Computed values

glassy InGaZnO$_4$, Ga atom (bonded to 4 O; 3.74 Å from the defect) at an O vacancy (charge +2; the missing O was bonded to 3 In and 1 Ga; nearest metals In at 2.2 Å, Ga at 2.2 Å, In at 2.4 Å, In at 2.9 Å and Zn at 3.5 Å)
functional: r2SCAN
remark: not checked against measurements; a learned potential made the glass; without the cell's charged background, about 0.2 eV higher per unit of positive charge; with the core hole its sign may differ
initial-state Ga 1s core-level binding energy shift relative to the Ga average in the defect-free film: -0.02 eV
Ga 1s BE shift (initial state only, same atom, defective minus pristine): 0.06 eV